Task: estimate the r²SCAN+rVV10 result for a loss peak (mostly the symmetric C-H stretch of CH3 bonded to N) in the infrared difference spectrum (after less before, reacting groups only, field normal to the surface, 20 cm-1 line width) of the step O-H* + (O)2Hf(C5H5)(NMe2)* → (O)3Hf(C5H5)* + HNMe2 (earlier: HfCp(NMe2)3 binds at O-H and loses NMe2 as HNMe2, then the grafted group loses NMe2 as HNMe2 to another O-H) on a-SiO2 terminated by OH at an areal density of 4.1 nm⁻² (slab model with a cell area of 1.5 nm²) (remark: such values missed their lab check in r2SCAN+rVV10; one small patch, and a learned potential made the glass; the product may have lower forms).
Answer: harmonic wavenumber 2952 cm-1

Q: What does TASK give for an O vacancy near the interface of SiO2 on polar Al0.25Ga0.75N surfaces (interface 1, a-SiO2 on the metal face of Al0.25Ga0.75N(0001), 5.6 Å into the SiO2, site coordinated by 2 Si) (remark: one site in one model; not converged with the cell's size; the same calculation in HSE06 missed its lab check)?
A: The effective correlation energy U (charge +1) is 0.47 eV.

Q: What does rev-vdW-DF2 give for SiHBr2 on (110)-oriented tetragonal MoSi2 with a mixed Mo/Si terminating layer (remark: this method missed its lab check; some starts fell apart, so it may be short-lived)?
A: The formation energy (against HBr(g), SiH4(g) and H2(g)) is -3.50 eV.

Task: estimate the PBEsol on r²SCAN geometries result for the recoil ejection of Hf from the surface of initially bare amorphous HfO2, with O replaced by 2 Br at 0.8 per nm² (Hf given momentum along the outward surface normal, 5 Hf-O and 1 Hf-Br bonds to the rest of the surface, Δz = 1.65 Å below the highest atom, 1.19 nm² cell, 0 K) (remark: not checked against measurements; a learned potential made the glass).
Answer: frozen-atom removal energy (to take neutral Hf far away with every atom frozen) 23.79 eV

Q: What does CCSD(T)//ωB97X-D3(BJ) give for the gas-phase dissociative electron attachment e⁻ + InMe2(tBu) → InMe2 + tBu⁻ (remark: not checked against measurements)?
A: The thermochemical threshold energy at 0 K is 2.31 eV.

Task: estimate the r²SCAN result for an O atom (bonded to 1 In and 2 Ga; 3.73 Å from the defect) at interstitial H (charge +1; as a hydroxyl; nearest metals Ga at 2.4 Å, Ga at 2.5 Å, Ga at 2.9 Å, Ga at 2.9 Å and In at 3.4 Å) in amorphous phase of In-Ga-Zn-O with 2:3:1 cation stoichiometry (remark: not checked against measurements; a learned potential made the glass; without the cell's charged background, about 0.2 eV higher per unit of positive charge; with the core hole its sign may differ).
Answer: initial-state O 1s binding-energy shift (relative to its element's mean in the defect-free film) -0.07 eV and initial-state O 1s binding-energy shift (relative to the same atom without the defect) 0.25 eV

Q: What does rev-vdW-DF2 give for the reaction Zr(CH2)* → Zr* + CH2* on Al-terminated D023-ZrAl3(110)?
A: The Zr-C distance in the transition state (breaking bond) is 3.81 Å, the magnitude of the transition state's imaginary frequency (rigid slab) is 99 cm-1, the net Bader charge on the adsorbate in the transition state is -0.83 e and the zero-point correction to the forward barrier is -0.01 eV.

Q: What does HSE06 on r²SCAN geometries give for an O atom (bonded to 1 In and 2 Ga at 1.83 to 2.07 Å) in a-In-Ga-O (cation ratio In:Ga = 1:2) (defect-free, melt-quenched sample 7) (remark: such values missed their lab check; a learned potential made the glass)?
A: The quadrupole coupling C_Q of ¹⁷O is 6.16 MHz.

Q: What does r²SCAN+rVV10 give for aniline adsorbed on fluorinated anatase TiO2(001), with 4.7 terminal F per nm² (associative (non-dissociative) adsorption at 0.78 nm⁻²) (remark: the real surface's reconstruction is left out)?
A: The deformation energy of the surface is 0.75 eV, the deformation energy of the adsorbate is 0.04 eV, the interaction energy of the deformed adsorbate and surface is -2.22 eV and the nonlocal dispersion term of the adsorption energy is -0.41 eV.

Q: What does r²SCAN ΔSCF on HSE06 geometries give for an In atom (bonded to 4 O at 2.06 to 2.22 Å and 1 N at 2.16 Å; bonded to the added N; 6.4 Å into the amorphous In3GaZn2O8 from the interface) at an O vacancy with added N (charge -1; 6.8 Å into the amorphous In3GaZn2O8 from the interface) in a stack of amorphous Al2O3 on amorphous In3GaZn2O8 (remark: atoms' shifts narrowly missed their lab check; one small model of the interface; includes a wider rearrangement of the stack)?
A: The core-level In 3d binding-energy shift (relative to the same atom without the defect) is -0.25 eV.

Task: estimate the HSE result for a substitutional Li impurity at the Zn site adjacent to a substitutional Sn impurity at the In site in InGaZnO4 (IGZO) (space group P2/m) (ordered cation arrangement, at the In site with 6 O nearest neighbours, mean distance 2.19 Å, net magnetization 2 μB in charge state +2 and 1 μB in charge state +1) (remark: the pair isn't bound at some charges; one charge would lose its carrier to a band).
Answer: mass-weighted displacement ΔQ between the charge states (+2/+1) 2.73 amu^½ Å and largest displacement of an atom between the charge states (+2/+1) 0.15 Å

Q: What does r²SCAN+rVV10 give for the etch step (*N)2(*NH)SiF + HF(g) + H2O(g) → (*N)2SiF2···*NH2 + H2O(g) (HF adding across the Si-N back bond (to *NH), with H2O as the proton's relay) on amorphous Si3N4 with 4.3 F and 4.3 NH per nm² (at the Si that starts bonded to F at 1.59, N at 1.69, N at 1.80 and N at 1.84 Å, 1.16 nm² cell) (remark: one patch of a glass that a learned potential made; one site of one small amorphous model; the surface is metastable, as it has a lower form)?
A: The highest occupied level of the slab (before the step, relative to vacuum) is -6.24 eV and the lowest unoccupied level of the slab (before the step, relative to vacuum) is -2.20 eV.

Task: estimate the HSE06 on r²SCAN geometries result for an In atom (bonded to 5 O; 2.64 Å from the defect) at interstitial H (charge -1; as a hydroxyl; nearest metals In at 2.6 Å, Ga at 2.6 Å, In at 2.6 Å, In at 2.6 Å and Ga at 2.9 Å) in amorphous In-Ga-Zn oxide (In:Ga:Zn = 3:2:1) (remark: such values missed their lab check, which had only other elements; a learned potential made the glass; it may ionize in a larger cell; metals trap two of the electrons, and in HSE06 such forms are almost never as stable as charge +1).
Answer: quadrupole coupling C_Q of ¹¹⁵In 185 MHz

Q: What does r²SCAN give for sulfur on the titanium sublattice at the γ_us configuration for (10-10) slip by 1/3[-12-10] in Ti (titanium) (space group P6_3/mmc) (remark: this method probably overstates the magnetism)?
A: The distance from S to its nearest atom (on the site nearest the fault plane) is 2.368 Å and the distance from S to its nearest atom (far from the fault) is 2.595 Å.

Q: What does HSE give for a substitutional Mg impurity at the Si site in β-silicon carbide (3C polytype, charge 0, spin 1, about C3v symmetry, nucleus: Mg with 4 C at 2.04 to 2.14 Å, part of the defect, 2.13 Å from the atom with the most spin) (remark: the isotropic part lacks core polarization)?
A: The isotropic ²⁵Mg hyperfine coupling a is 10.5 MHz and the axial ²⁵Mg hyperfine coupling b (A∥ = a + 2b) is 1.90 MHz.

Q: What does HSE06+D3(BJ)//r²SCAN+rVV10 give for an adsorbed Ru monomer on Si(100)-(2×1) with one H at each end of every surface dimer (surface reactions not excluded) (remark: the same calculation in r2SCAN+rVV10 missed its lab check; an atom lies within the surface; it reacts with the surface, and a lower structure may well be missing)?
A: The binding energy against the free atom (positive if bound) is 4.68 eV.